{"compound": "Ta3SeI4Br3", "space_group": "P3m1", "method": "r²SCAN+rVV10", "average Bader charge of Ta [e]": 1.43, "average Bader charge of Se [e]": -0.75, "average Bader charge of I [e]": -0.49, "average Bader charge of Br [e]": -0.53}